DFT results

## Ti2MnCu (#123)
r2SCAN meta-GGA results
ΔH_f: -0.13 eV per atom

## CdTiO3 (Pnma)
r2SCAN meta-GGA results
K_0: 211 GPa
measured: bulk modulus = 212 GPa (perovskite, isotropic aggregate)

## LaMgTl (#189)
r2SCAN meta-GGA results
optical dielectric constant (real part, 633 nm): -5.4
Im(ε) at 633 nm: 30

## KY(TeO3)2 (Pnma)
r2SCAN meta-GGA results
electron effective mass along b: 1.1 m_e
electron mass parallel to the a-axis: 1.8 m_e
c-axis electron effective mass: 2.9 m_e

## Sr2HfIrO6 (#225)
r2SCAN meta-GGA results
highest O NQR frequency: 1.24 MHz

## Ba2NiPaO6 (#225)
r²SCAN+U results
reflectance at 450 nm: 12 %
reflectance at 550 nm: 9 %
reflectance at 633 nm: 5 %
reflectance at 650 nm: 4 %

## Ba6Sb3O (#36)
r²SCAN+rVV10 results
elastic tensor component C44: 7.2 GPa
elastic tensor component C55: 8.0 GPa
elastic tensor component C66: 3.7 GPa

## LaAu4Ge2 (#136)
r2SCAN meta-GGA results
reflectance at 450 nm: 54 %
reflectance at 550 nm: 60 %
reflectance at 633 nm: 60 %
reflectance at 650 nm: 60 %